Computed values

Q: What does rev-vdW-DF2//r2SCAN+rVV10 give for the reaction OH* + BuSH → SBu* + H2O (BuSH = butanethiol) on amorphous InGaZnO$_{4}$ surface bearing 6.9 OH groups per nm² (1.16 nm² supercell) (remark: r2SCAN+rVV10 missed its lab check on barriers; one patch of a glass that a learned potential made; the slab has a lower form)?
A: The activation energy E$_{a}$ referenced to the adsorbed state is 0.30 eV and the TS energy relative to separated reactants is -0.54 eV.

Q: What does PBEsol (partly with r2SCAN force constants) + T-matrix and Boltzmann transport give for Pd substituting for Si (Pd$_{Si}$) in zinc-blende silicon carbide (defect charge +2, concentration 1e20 cm⁻³, carrier-phonon scattering not included) (remark: the same calculation in r2SCAN missed its lab check on dopants that give free carriers; the defect's scattering is probably a little low; from a small supercell, whose images affect the defect strongly)?
A: The average rate of phonon scattering by defects at 2 THz is 1.2 ns⁻¹, the average rate of phonon scattering by defects at 3 THz is 16 ns⁻¹, the average rate of phonon scattering by defects at 4 THz is 550 ns⁻¹, the average rate of phonon scattering by defects at 6 THz is 67 ns⁻¹, the average rate of phonon scattering by defects at 8 THz is 88 ns⁻¹ and the average rate of phonon scattering by defects at 12 THz is 100 ns⁻¹.

Task: estimate the rev-vdW-DF2 on r2SCAN+rVV10 geometries result for single Zr adatom on a free-standing pristine 1H-MoSe$_{2}$ monolayer (remark: the same calculation in r2SCAN+rVV10 missed its lab check; a lower state that displaces an atom of the sheet isn't counted).
Answer: maximum binding energy over all sites, relative to the free atom (positive = bound) 3.37 eV

Q: What does RPBE//rev-vdW-DF2 give for SiCl$_{4}$* → SiCl$_{3}$* + Cl* on Ir(111) (remark: the saddle is mainly another motion than the bond's breaking; the reactant is unbound in this method, so this means little)?
A: The reaction barrier measured from the adsorbed reactant is 1.06 eV.

Task: estimate the HSE06 ΔSCF on r2SCAN geometries result for a Zn atom (neighbours O at 1.95, 2.00, 2.00 and 2.02 Å; nearest metal In at 3.08 Å) in amorphous In-Ga-Zn-O (In:Ga:Zn = 2:1:2) (quenched sample no. 3, free of defects) (remark: not checked against measurements; a learned potential made the glass).
Answer: Zn 2p core-level binding energy shift relative to the Zn average in the defect-free film 0.21 eV

Task: estimate the r²SCAN result for O vacancy near the amorphous HfO$_{2}$/amorphous InGaZnO$_{4}$ interface (6.3 Å from interface 1 on the amorphous InGaZnO$_{4}$ side) (remark: one site in one model; one charge is only metastable; the glass itself may hold the carrier; a nearby site is lower; a lower state of another sort isn't counted; includes a wider rearrangement of the stack; a lower structure may be missing; the same calculation in HSE06 missed its lab check).
Answer: (+2/0) charge transition level above the a-InGaZnO$_{4}$ VBM 1.52 eV

Q: What does r2SCAN+rVV10//rev-vdW-DF2 give for the reaction Al(C2H5)2(acac)* → Al(C2H5)(acac)* + C2H5* on Al/Ir-terminated IrAl(110) (acac: acetylacetonate) (remark: the same calculation in rev-vdW-DF2 missed its lab check)?
A: The saddle-point energy with respect to the gaseous reactant is -2.12 eV.

Task: estimate the r2SCAN-D4//ωB97X-D3(BJ) result for the gas-phase ion-pair formation e⁻ + Hf(OMe)4(AsH3) → Hf(OMe)3(AsH3)⁺ + OCH3⁻ + e⁻ (remark: not checked against measurements).
Answer: thermodynamic threshold energy at 0 K 8.02 eV

Task: estimate the r2SCAN+rVV10 result for the reaction Ta(NMe2)5 → C10H29N5Ta* + H* (by C-H scission, with the H going to the surface's N; Ta(NMe2)5 = pentakis(dimethylamido)tantalum) on clean (100) surface of TiN (1.16 nm² supercell).
Answer: newly formed H-N bond length in the product 1.03 Å

Task: estimate the ωB97M-V/SMD//B3LYP-D4 result for the breaking of the Si-Sn bond in a cluster model of SiGeSn, SiH$_{3}$-SnH$_{3}$, on reaction with OH⁻ in the aqueous phase (3 extra explicit H2O, [etchant] = 1 M, associative pathway) (remark: this method missed its lab check; the change with temperature is unreliable).
Answer: ΔG‡(80 °C, largest rise from reactants or any earlier minimum) 63.1 kJ mol⁻¹ and log₁₀(k$_{TST}$/s⁻¹) per bond (80 °C, [etchant] = 1 M) 3.5

Q: What does GGA-PBEsol give for a 3-atom Co cluster on bare tetragonal W2N(001), of the β-Mo2N type (lowest form found, including any reaction with the surface) (remark: the same calculation in r2SCAN+rVV10 missed its lab check; it reacts with the surface, and a lower structure may well be missing; its magnetic state differs between methods; the surface is metastable, as it has a lower form)?
A: The per-atom dissociation energy of the supported cluster into isolated adatoms is 0.05 eV, the excess energy per atom relative to the bulk metal is -0.22 eV and the cluster binding energy per atom with respect to atoms in vacuum (> 0 if bound) is 6.04 eV.

Task: estimate the HSE06-D3(BJ)//r2SCAN+rVV10 result for the reaction N-H* + SiMe3(NMe2) → N-SiMe3* + HNMe2 (first ligand exchange) on amorphous Si3N4 with 4.3 NH2 and 4.3 NH per nm² (1.16 nm² surface cell) (remark: r2SCAN+rVV10 missed its lab check on barriers; its edge-sharing tetrahedra may be unusually reactive; one patch of a glass that a learned potential made).
Answer: E$_{a}$ (relative to the adsorbed state) 1.37 eV, transition state energy with respect to the isolated reactants 0.61 eV, reverse reaction barrier relative to the adsorbed product state 1.69 eV and effective energy barrier including the desorption step (largest climb from any state to any later state) 1.37 eV

Q: What does optB88-vdW//rev-vdW-DF2 give for CH$_{3}$NCH$_{2}$ adsorption on Si-terminated MnP-type RhSi(011), axes ordered b < a < c (remark: the same calculation in rev-vdW-DF2 missed its lab check on binding energies)?
A: The harmonic free energy of adsorption at 10 Pa and 200 °C is -0.22 eV, the harmonic free energy of adsorption at 10 Pa and 300 °C is 0.02 eV and the harmonic free energy of adsorption at 10 Pa and 400 °C is 0.27 eV.

Q: What does RPBE give for the Σ17 [1$\bar{1}$0] symmetric tilt grain boundary on the (223) plane of rocksalt TiC (remark: not checked against measurements; a lower structure may exist)?
A: The ideal work of separation is 4.44 J/m².

Task: estimate the ωB97M-V without VV10//ωB97X-D3(BJ) result for gaseous GaH2Cl (name: chlorodihydridogallium) (remark: not checked against measurements).
Answer: mean static electronic polarizability ⟨α⟩ 6.57 Å^3

Task: estimate the r²SCAN result for an In atom (neighbours O at 2.10, 2.10, 2.11, 2.12 and 2.15 Å; nearest metal In at 3.12 Å) in amorphous In-Ga oxide (In:Ga = 1:1) (defect-free, quenched sample 2) (remark: not checked against measurements; a learned potential made the glass).
Answer: initial-state contribution to the In 1s binding energy shift from the average over In atoms in the defect-free film 0.15 eV

Q: What does PBE0-D3(BJ) give for gaseous Al(EtCp)(CH3)2?
A: The closest aluminum-carbon contact between central atom and ligand is 1.970 Å, the longest Al–C distance, centre to ligand is 2.332 Å, the intrinsic atomic orbital charge of the central Al atom is 1.16 e and the Bader charge on the central Al is 2.33 e.

Task: estimate the PBE0-D3(BJ)//ωB97X-D3(BJ) result for the gas-phase dissociation Ru(MeCp)(NH2) → Ru(NH2) + MeCp (remark: not checked against measurements).
Answer: ΔE$_{diss}$(0 K) 4.33 eV

Task: estimate the r²SCAN result for B on Y's site in rhombohedral YOF (R-3m) (remark: this charge state isn't settled).
Answer: nearest-neighbor B-O distance (charge state -1) 1.38 Å, B displacement from the ideal lattice site, charge state -1 1.20 Å, nearest-neighbor B-O distance (charge state -2) 1.33 Å and B displacement from the ideal lattice site, charge state -2 0.65 Å

Q: What does LC-ωPBE-D3(BJ)/SMD//B3LYP-D4 with no outer waters give for the substitution of Cl⁻ for H$_{2}$O in [SnCl(H$_{2}$O)$_{3}$]⁺ to form [SnCl$_{2}$(H$_{2}$O)$_{2}$] in aqueous solution (remark: the same calculation in ωB97M-V/SMD missed its lab check; the method's mean absolute error on like measurements is 8.8 log units)?
A: The common logarithm of the equilibrium binding constant at 25 °C is 10.2.

Q: What does r2SCAN with semicore states give for an O atom (bonded to 2 In and 2 Zn at 1.95 to 2.44 Å) in amorphous In-Ga-Zn-O (In:Ga:Zn = 3:1:2) (quenched sample no. 3, free of defects) (remark: such values missed their lab check; a learned potential made the glass)?
A: The ¹⁷O quadrupolar coupling constant C_Q is 2.81 MHz.

Q: What does r²SCAN give for interstitial F at the (101)[010] symmetric tilt grain boundary in θ-CuAl2 (1.08 solute atoms per nm²) (remark: a lower structure of the clean boundary exists)?
A: The d$_{min}$(F-Al) is 1.80 Å and the Δδ$_{n}$ (normal expansion, relative to clean GB) is 0.08 Å.

Task: estimate the PBEsol ΔSCF on r2SCAN+rVV10 geometries result for a C atom (bonded to H and 2 C; one of 2 alike) of intact adsorbed benzene on p(2×2) asymmetric-dimer reconstruction of clean Si(100) (adsorbed at a surface density of 0.85 × 10¹⁴ per cm²).
Answer: C 1s binding energy (referenced to the vacuum level of the adsorbate-free surface, calibrated to one measured line) 289.11 eV

Task: estimate the r²SCAN result for an O vacancy (V$_{O}$) in monoclinic hafnium oxide (lowest-energy structure taken separately for each charge) (remark: its two charges lie on unlike sites or axes; not checked against measurements).
Answer: donor level (0/+) above E$_{v}$ 3.29 eV, pressure derivative of the (+1/0) level position above the valence-band maximum 2 meV/GPa and d(E$_{C}$ − E$_{T}$)/dp, +1/0 level 3 meV/GPa

Q: What does r2SCAN+rVV10 give for the removal of one surface atom as Mo(g) on N adsorbed on clean Mo(110), coverage 1.2 nm⁻² (0.84 nm² surface cell) (remark: not checked against measurements; an upper bound)?
A: The lowest removal energy found among the sites, with any ligands supplied by the surface is 7.42 eV.

Q: What does transition-state theory on rev-vdW-DF2//r2SCAN+rVV10 give for the reaction HfCp(NMe2)3 → C11H22HfN3* + H* (by C-H scission; HfCp(NMe2)3 = (cyclopentadienyl)tris(dimethylamido)hafnium) at a full inhibitor layer of methanethiol (bound by MeSH → CH3S* + ½ H2; 6.3 per nm²) on Ru (0001), bare (in-plane cell area 1.57 nm², pressure of the gas 10 Pa) (remark: not checked against measurements; a product has no bond to the surface, and might desorb; an unconfirmed saddle; assumes that the H is carried off; the inhibitors move aside, over an unknown barrier; with estimated vibrations)?
A: The log10 of the net turnover frequency in s⁻¹ at 150 °C, neglecting competing reactions is -21.1, the log10 of the net turnover frequency in s⁻¹ at 250 °C, neglecting competing reactions is -18.4 and the log10 of the net turnover frequency in s⁻¹ at 350 °C, neglecting competing reactions is -16.6.

Task: estimate the PBE0-D3(BJ)//ωB97X-D3(BJ) result for the gas-phase dissociative ionization e⁻ + Ta(NtBu)Br2 → Ta(NtBu)Br + Br⁺ + 2 e⁻ (remark: not checked against measurements; a ground state's spin is unsure).
Answer: thermodynamic threshold energy at 0 K 16.43 eV

Task: estimate the PBEsol ΔSCF on r2SCAN+rVV10 geometries result for an F atom (bonded to 3 Al of the surface) of reacted HF (split into F (on Al) and H (on O)) on amorphous Al$_{2}$O$_{3}$ with 7.2 F atoms/nm² (adsorbed at a surface density of 0.90 × 10¹⁴ per cm²) (remark: its lab check passed, but had no case like this; one small patch, and a learned potential made the glass; the surface is metastable, as it has a lower form; other products may be lower).
Answer: F 1s binding energy (referenced to the vacuum level of the adsorbate-free surface, calibrated to one measured line) 693.18 eV

Task: estimate the r2SCAN+rVV10 result for the (2×1)-reconstructed Si$_{0.5}$Ge$_{0.5}$(100) surface with every dimer atom capped by a single H, after adsorbing 6.5 × 10¹⁴ O atoms/cm² (1.23 nm² surface cell) (remark: a rebuilt layer, which a real surface needn't reach; from a provisional projection; one random arrangement of the alloy).
Answer: pre-modification mean ICOHP of intact back-bonds to Ge and Si at surface Si sites that receive 1 added O -5.37 eV and post-modification mean ICOHP of intact back-bonds to Ge and Si at surface Si sites with 1 added O -5.59 eV

Q: What does PBEsol + Boltzmann transport with a constant mean free path give for L12 NbRu3 (Pm-3m) (r2SCAN structure) (remark: the same calculation in r2SCAN missed its lab check)?
A: The weak-field ordinary Hall coefficient at 295 K is 0.790 ×10⁻¹⁰ m³/C.

Task: estimate the ωB97M-V//ωB97X-D3(BJ) result for gas-phase H$_{2}$ oxidative addition at (acac)Ir(COD) forming (acac)IrH$_{2}$(COD) (acac: acetylacetonate, cod: 1,5-cyclooctadiene).
Answer: Eckart tunneling correction factor for the highest transition state at 100 °C 1.2, Eckart tunneling correction factor for the highest transition state at 200 °C 1.1, Eckart tunneling correction factor for the highest transition state at 300 °C 1.1 and Eckart tunneling correction factor for the highest transition state at 400 °C 1.1

Q: What does r2SCAN+rVV10 give for polar orthorhombic (space group No. 29) ZrO$_{2}$ co-substituted with Y (6.25% of cation sites) and Sc (6.25% of cation sites) plus compensating O-site vacancies (3.12% of O sites) (zero stress, one Zr$_{28}$Y$_{2}$Sc$_{2}$O$_{62}$ special quasirandom structure (SQS)) (remark: a more distorted form of the stress-free polar phase is lower)?
A: The effective coordination number around O is 3.4 and the mean bond length at O sites is 2.145 Å.